formula; symmetry; functional; result
Ag3Zn3Si2; No. 25; r2SCAN; "density 7.565 g cm⁻³; mean nearest-neighbor separation 2.717 Å; a-axis lattice constant 4.515 Å; unit-cell parameter b 5.719 Å; c 4.896 Å; mean distance d_avg of the 12 nearest atoms from the Si site 2.814 Å"
YAlBN3; Cmcm; rev-vdW-DF2; "density 4.230 g cm⁻³; mean nearest-neighbor separation 1.716 Å; a-axis lattice constant 2.997 Å; unit-cell parameter b 17.74 Å; c 4.983 Å; mean distance d_avg of the 3 nearest atoms from the Y site 2.224 Å"